DFT results

Task: estimate the a mean-field microkinetic model on r²SCAN+rVV10//rev-vdW-DF2 (worse than guessing on published processes) result for thermal ALD of TiSi2 on Si-terminated C54-TiSi2(111) from Ti(N(CH3)2)2Cl2, then SiH3Cl (doses: 10 Pa for 2 s then 100 Pa for 10 s, with 5 s purges) (remark: this model missed its lab check; growth from the precursor alone may be false; the model has no sink for the precursor's carbon, so any that stays limits growth; some by-products' volatility is assumed; saturation is unsure, as dense layers rebuild the surface; no growth of TiSi2, with solid SiC favoured; that may be false, as this functional puts deposition too far uphill).
Answer: net number of Si atoms deposited per unit area per cycle at 100 °C 0.00 atoms/nm², net number of Ti atoms deposited per unit area per cycle at 100 °C 0.00 atoms/nm², net number of Si atoms deposited per unit area per cycle at 200 °C 0.00 atoms/nm² and net number of Ti atoms deposited per unit area per cycle at 200 °C 0.00 atoms/nm²

Task: estimate the a mean-field microkinetic model on RPBE//rev-vdW-DF2 (worse than guessing on published processes) result for thermal ALD of WSi2 on the Si-terminated (112) face of WSi2 in its tetragonal structure (WOF4 pulse then Si2H6 pulse) (doses: 10 Pa for 2 s then 100 Pa for 10 s, with 5 s purges) (remark: this model missed its lab check; some by-products' volatility is assumed; saturation is unsure, as dense layers rebuild the surface; no growth of WSi2; that may be false, as this functional puts deposition too far uphill; not yet steady).
Answer: net number of Si atoms deposited per unit area per cycle at 400 °C 0.011 atoms/nm² and net number of W atoms deposited per unit area per cycle at 400 °C 0.0057 atoms/nm²